First-principles data

According to r2SCAN + transition-state theory with a kT/h prefactor, a regular N atom near the interface of nitrided SiO2 on the polar faces of 4H-SiC (1.0 Å into the 4H-SiC from interface 2, the C face, (000-1), of 4H-SiC against nitrided SiO2, total charge +1, reaction: H in a bond of the channel → H on the interface's N) (remark: one path at one site in one model; not checked against measurements) has a log10 of the ZPE-corrected reverse rate constant in s⁻¹ at 125 °C of 5.4 and a log10 of the ZPE-corrected reverse rate constant in s⁻¹ at 400 °C of 8.7.
At the DFT-PBEsol level, boundary diffusion of Si in hcp Ru along the (10$\bar{1}$2)[1$\bar{2}$10] symmetric tilt boundary (remark: the same calculation in r2SCAN missed its lab check; may depend on the cell's width) shows an activation energy in the easiest direction minus the bulk value of -0.96 eV and a Q$_{gb}$,min − Q$_{bulk}$ + E$_{seg}$ of -2.04 eV.
At the DFT-r2SCAN level, an O atom (bonded to 3 Ga; 3.97 Å from the defect) at interstitial H (charge +1; as a hydroxyl; nearest metals Ga at 2.4 Å, Ga at 2.5 Å, Ga at 2.7 Å, Ga at 3.1 Å and Ga at 3.4 Å) in amorphous Ga-Zn mixed oxide with a molar Ga-to-Zn ratio of 5:1 (remark: not checked against measurements; a learned potential made the glass; includes a lasting rearrangement of the glass; without the cell's charged background, about 0.2 eV higher per unit of positive charge; with the core hole its sign may differ) shows an O 1s binding energy shift without final-state effects, relative to the O average in the defect-free film of 0.02 eV and an initial-state chemical shift of the O 1s XPS binding energy from the same atom's defect-free value of 0.02 eV.
According to DFT-r2SCAN, layered hexagonal (held flat) Zn$_{0.67}$Mg$_{0.33}$O with Se on 4.17% of the anion sites (fully relaxed, single Zn$_{32}$Mg$_{16}$O$_{46}$Se$_2$ SQS) (remark: not checked against measurements) has an energy relative to the wurtzite-type (B4) structure of 87.1 meV per formula unit.
At the r2SCAN with semicore states level, an O atom (bonded to 1 In and 2 Zn at 1.90 to 2.19 Å) in amorphous In-Zn oxide (In:Zn = 2:1) (defect-free, quenched sample 7) (remark: such values missed their lab check; a learned potential made the glass) shows a nuclear quadrupole coupling constant C_Q of ¹⁷O of -2.05 MHz.
At the rev-vdW-DF2 level, the band of the symmetric Mo-Cl stretch of Cl bonded to three Mo (mixed with the symmetric W-Cl stretch of Cl bonded to Mo and W; one mode per cell) at the reacting site before the step WCl4* → WCl3* + Cl* (earlier: WCl5 dissociates at its bond to Cl) on clean (110) surface of molybdenum (cell area 1.1 nm²) (remark: such values missed their lab check in r2SCAN+rVV10) shows a harmonic wavenumber of 297 cm-1.
At the HSE06 ΔSCF on r2SCAN geometries level, the Be$_{\mathrm{Ga}}$–V$_{\mathrm{As}}$ center in CuAu-I ordered GaInAs$_2$ (In and Ga in alternate (001) planes (the real alloy is mostly random), charge +2, atom: In with 3 As at 2.57 to 2.58 Å, 3.1 Å from the defect) (remark: such values missed their lab check, which had only other elements; one k-point can split like atoms by about 0.3 eV) shows an In 3d BE shift vs. pristine crystal of 1.05 eV.
According to DFT-PBEsol, Be/Ti co-substituted wurtzite GaN with cation-site fractions of 4.17% Be and 4.17% Ti (no applied stress, one quasirandom Ga$_{44}$Be$_2$Ti$_2$N$_{48}$ supercell, lowest-energy route found for polarity inversion of 48 f.u., path unconstrained) (remark: not checked against measurements) has a polarization switching barrier of 106.8 meV per formula unit.